Al3Cu2 (P-3m1), (11-20) face, outermost layer Al3Cu2, subsurface Al3Cu2 / DFT (r2SCAN) / outer atoms move out from slab middle (Cu) 0.02 Å